DFT results

## Na2PbSiSe4 (space group I-42m)
r²SCAN results
remark: doubtful: two programs disagree under PBEsol
optical reflectivity at a wavelength of 589 nm: 37.68 %
k (589 nm): 1.532

## Al4 Ni1 Rh1 (space group P3m1)
PBEsol results
optical reflectivity at a wavelength of 589 nm: 68.16 %
589 nm refractive index: 2.185
k (589 nm): 4.160
193 nm refractive index: 0.830
k (193 nm): 2.089

## ilmenite-type ZnGeO3 (space group R-3), -2.25% (11-20) biaxial strain
HSE06+BSE results
optical reflectivity at a wavelength of 589 nm: 11.17 %
589 nm refractive index: 2.004

## La1 O6 Os1 Ra2 (space group Fm-3m), +3% biaxial strain in (001), no Poisson relaxation
PBEsol results
optical reflectivity at a wavelength of 589 nm: 21.02 %
589 nm refractive index: 2.692
k (589 nm): 0.048
193 nm refractive index: 2.425
k (193 nm): 1.607

## double perovskite BaNdMn2O6
r²SCAN results
optical reflectivity at a wavelength of 589 nm: 14.83 %
589 nm refractive index: 1.699
k (589 nm): 0.834
193 nm refractive index: 1.956
k (193 nm): 0.635

## B3 Ga1 N1 P3 (space group Pm)
r²SCAN results
optical reflectivity at a wavelength of 589 nm: 26.47 %
589 nm refractive index: 3.114
k (589 nm): 0.132
193 nm refractive index: 3.039
k (193 nm): 3.035

## ordered Hf0.25Zr0.75O2 (space group I-42m), -0.75% (100) biaxial strain
HSE06 results
optical reflectivity at a wavelength of 589 nm: 13.79 %
589 nm refractive index: 2.182
k (589 nm): 0.000
193 nm refractive index: 2.987

## Hf1 Nb1 Pt1 S6 (space group P3m1)
SCAN+rVV10 results
optical reflectivity at a wavelength of 589 nm: 35.66 %
589 nm refractive index: 3.727
k (589 nm): 0.909
193 nm refractive index: 2.298
k (193 nm): 1.742